Ta5V in Cmmm, (010) biaxial strain, ε = +1.5% by r²SCAN → longest distance from Ta to its first shell of neighbours 3.408 Å, strain normal to the (010) plane -1.788 %
TaWSe3S in Pm, (001) biaxial strain, ε = -1.5% by r2SCAN+D3(BJ) → longest distance from Ta to its first shell of neighbours 2.561 Å, strain normal to the (001) plane 0.732 %
TaW2Mo in Immm, under 8 GPa pressure by r²SCAN → longest distance from Ta to its first shell of neighbours 2.777 Å, change in volume -2.661 %
TaRh2 in Cmmm, (001) biaxial strain, ε = +1.6% by r²SCAN → longest distance from Ta to its first shell of neighbours 3.076 Å, strain normal to the (001) plane -1.590 %
TaNb2Cr2Mo in Cmmm, +2.4% biaxial strain in the (010) plane by r²SCAN → longest distance from Ta to its first shell of neighbours 3.246 Å, strain normal to the (010) plane -2.512 %
weberite-type La3TaO7 in Cmcm, +1% [100] uniaxial strain by r²SCAN → longest distance from Ta to its first shell of neighbours 1.997 Å, mean transverse strain -0.391 %
FeTaO4 in I-4m2 by HSE → longest distance from Ta to its first shell of neighbours 1.983 Å
HfTaNbC2 in Imm2, (001) biaxial strain, ε = +1% by r²SCAN → longest distance from Ta to its first shell of neighbours 2.206 Å, strain normal to the (001) plane -0.660 %
Ta6O in C2/m, (001) biaxial strain, ε = -1.2% by r²SCAN → longest distance from Ta to its first shell of neighbours 2.247 Å, strain normal to the (001) plane 1.235 %